Simulation summary

- rock-salt gallium antimonide: DFT (PBEsol) volume 23 Å³ per atom
- NbWTe4, sheet: DFT (PBEsol) density of states within about 0.2 eV of the Fermi level 0.714 states/eV per atom
- ordered GaTe0.5Se0.5 (No. 164): PET-OMAD-S+D3(BJ) (machine-learned potential) volume 25 Å³ per atom
- Al6Si5 (No. 167): SCAN calculated smallest direct gap 1.181 eV
- C10H6Cl2N2S2 (P-1), at 1 GPa: r²SCAN+D3(BJ) longest distance from N to its first shell of neighbours 1.374 Å
- WFe5 (No. 189): PET-OMat-S (machine-learned potential) (remark: without LO-TO splitting) highest zone-center phonon 253 cm⁻¹
- Ti4InN2S (P-6m2): WC (remark: doubtful: it includes the strain energy of another functional's geometry) formation energy -1.6 eV per atom
- Co3Cu2 (No. 166): DFT (r2SCAN) density of states within about 0.2 eV of the Fermi level 0.650 states/eV per atom, spin polarisation near the Fermi level -59.61 %, largest spin moment on one atom 1.896 μB